crystal, case, theory, remark, O 1s BE shift (initial state only) vs. mean O BE of the defect-free film [eV], initial-state O 1s core-level shift (CLS) from the same atom's binding energy in the pristine structure [eV]
"InGaZnO₄ (amorphous, quench rate = 270 K/ps)", "O atom (bonded to 2 Ga and 1 Zn; 3.69 Å from the defect) at interstitial H (charge +1; as a hydroxyl; nearest metals Ga at 2.5 Å, In at 2.7 Å, Zn at 3.0 Å, In at 3.2 Å and Ga at 3.6 Å)", r²SCAN, "not checked against measurements; a learned potential made the glass; without the cell's charged background, about 0.2 eV higher per unit of positive charge; with the core hole its sign may differ", 0.28, 0.28